Simulation summary

1. orthorhombic NiNbTe₅ [Cmcm], nanosheet, 1-layer-thick film: r2SCAN+D3(BJ) mean distance to the nearest neighbour 2.646 Å, height between the outermost atoms 4.439 Å, lattice constant a 3.690 Å, lattice constant b 14.97 Å
2. Cu2CdSnS3Se [Cm], Sb substituting for Sn, 1 in 4: OFR2 (remark: doubtful: it includes the strain energy of another functional's geometry) substitution energy 1.28 eV
3. tetragonal Al₄CoFe₃Mn₄ [I4mm]: N12 density of states within about 0.4 eV of the Fermi level 0.919 states/eV per atom, spin polarisation near the Fermi level 7.18 %, largest spin moment on one atom 1.868 μB, energy of mixing from MnFeAl and MnCoAl in the P4/nmm structure -9.219 meV/atom
4. BiCrO3 [Pnma], Sn substituting for Bi, 1 in 8: PBEsol (remark: not the ground state) net spin moment of the cell 23 μB, largest spin moment on one atom 2.438 μB
5. Hf5Ga [Cmmm]: PET-MAD-S 1.6 (machine-learned potential) shear modulus (Hill average) 46.55 GPa, Young's modulus (Hill average) 119.9 GPa, Poisson's ratio (Hill average) 0.288, longitudinal speed of sound in a polycrystal 3.485 km/s, transverse speed of sound in a polycrystal 1.902 km/s, elastic Debye temperature 230.0 K
6. monoclinic Ga₂PAs [P2₁/m], (010)-oriented surface, thickness t = 17.6 Å: HSE12 calculated smallest direct gap 1.602 eV; vs experiment: GaP0.5As0.5 (alloy, F-43m): smallest direct gap = 2.04 eV (polycrystal, 1e+17 carriers per cm³, 300 K, electroreflectance)
7. rock-salt ZnO [Fm-3m], V substituting for Zn, 3.7% V: BLYP (remark: doubtful: the moment doesn't fit the electron count, so bands are partly filled on this k-mesh) net spin moment of the cell 2.741 μB, largest spin moment on one atom 2.494 μB
8. monoclinic Al₃Ga₅Sb₈ [Cm], neutral Sb monovacancy (VSb) (site 7 of 8), 48-atom supercell, referenced to the pure elements: PBEsol (remark: doubtful) defect formation energy 2.67 eV
9. rhombohedral CsBrF₆ [R3̄m], (112̄0)-oriented surface, thickness t = 8.6 Å: r2SCAN surface energy 0.12 J/m2
10. rhombohedral Zn₃Hg₂Se₄Te [R3m], (010)-oriented surface, thickness t = 6.3 Å: HSE03 calculated smallest direct gap 1.788 eV
11. orthorhombic Ta₂CuO₆ [Imm2]: r2SCAN (remark: doubtful) hole mass (harmonic mean over directions) 3.087 m_e
12. rhombohedral PbB₂ZrO₆ [R3̄], neutral B monovacancy (VB), 30-atom supercell, referenced to the pure elements: MACE-MPA-0 (machine-learned potential) defect formation energy 8.91 eV
13. tetragonal Ru₅TiSi₄ [P4/mmm], (101)-oriented surface, thickness t = 5.8 Å: r2SCAN+D3(BJ)-ATM density of states within about 0.2 eV of the Fermi level 0.595 states/eV per atom
14. pyrochlore Mn₂Sb₂O₇, neutral antisite Sb on the Mn sublattice (SbMn), 44-atom supercell: PBEsol (remark: not the ground state) density of states within about 0.4 eV of the Fermi level 0.055 states/eV per atom, spin polarisation near the Fermi level -4.67 %, net spin moment of the cell 34.9 μB, largest spin moment on one atom 4.399 μB
15. In₄Se₃S, neutral In monovacancy (VIn) (site 8 of 8) in a sheet, 32-atom supercell: r2SCAN+rVV10 (remark: doubtful: the cells may differ in a second way, such as a distortion that only some of them made, so their differences needn't come from the stated change) net spin moment of the cell 1 μB, largest spin moment on one atom 0.206 μB
16. triclinic Zn₁₀Ni₂Sc [P1̄]: r2SCAN density of states within about 0.4 eV of the Fermi level 0.407 states/eV per atom
17. rhombohedral Nb₄TaC₅ [R3̄m], neutral antisite Ta on the Nb sublattice (TaNb) (site 1 of 2), 40-atom supercell, referenced to the pure elements: MACE-MPA-0 (machine-learned potential) defect formation energy -0.18 eV
18. monoclinic AlGa₃BAs₅ [Cm]: MACE-MPA-0 (machine-learned potential) energy of formation -0.21 eV/atom
19. alpha-TeO2 [P41212], Pd substituting for Te, 1 in 8: r2SCAN+rVV10 calculated widest gap near the Fermi level 1.699 eV, calculated gap between filled and empty levels 0.937 eV; vs experiment: undoped TeO2 (α, P41212): optical gap = 3.75 eV
20. Sn4S7Te [Pm], neutral Sn-on-S antisite (site 4 of 7), 24-atom cell, from the pure elements: rev-vdW-DF2 (remark: doubtful: it includes the strain energy of another functional's geometry) defect formation energy 0.98 eV
21. VSe5, Ti substituting for V in a sheet, 1 in 6: r2SCAN (remark: doubtful) density of states within about 0.4 eV of the Fermi level 0.200 states/eV per atom
22. AgCrO3F [C2/m], N substituting for O (1-fold site), 16.7% N: mTASK net spin moment of the cell 1 μB, largest spin moment on one atom 0.578 μB
23. rhombohedral SiBiTe₃ [R3̄], nanosheet, 3 monolayers: HSE06+D3 mean electron mass 0.12 m_e
24. monoclinic double perovskite MoCaSr₂O₆, substitutional Lu impurity at the Sr site (LuSr), 1/8 substitution: r2SCAN net spin moment of the cell 1 μB, largest spin moment on one atom 0.228 μB
25. tetragonal AgMg₃Sr₄ [P4/mmm], (110)-oriented surface, thickness t = 8.6 Å: HSE06 density of states within about 0.2 eV of the Fermi level 0.748 states/eV per atom
26. cubic Ni₂Si [Fm3̄m], (111)-oriented surface, thickness t = 15.2 Å: vdW-DF3-opt1 (remark: doubtful: it includes the strain energy of another functional's geometry) surface energy 1.68 J/m2
27. tetragonal BiIn₃Te₄ [I4/mmm], (100)-oriented surface, thickness t = 9.4 Å: LDA work function 4.67 eV
28. MgAgZn2 [I-4m2], (100) surface, 4.1 Å film: HISS (remark: doubtful: it includes the strain energy of another functional's geometry) surface energy 0.83 J/m2
29. orthorhombic Pb₄SrSe₂S₃ [Immm]: PBEsol volume 27.0 Å³/atom
30. tetragonal AuRh₂La₂ [P4/mbm], neutral interstitial La (Laᵢ), 30-atom supercell: r2SCAN+SOC density of states within about 0.4 eV of the Fermi level 0.570 states/eV per atom
31. rhombohedral BiI₃: HSE06+D3(BJ) elastic constant C44 8.05 GPa, Poisson's ratio (Hill average) 0.261
32. CaP4 [P21/c], (010) surface, 5.2 Å film: r2SCAN+D3(BJ)-ATM ionization energy 5.32 eV